Simulation summary

When a two-dimensional structure of niobium disulphide [P63/mmc] (2L) is calculated with DFT (PBE), the work function is 6.18 eV.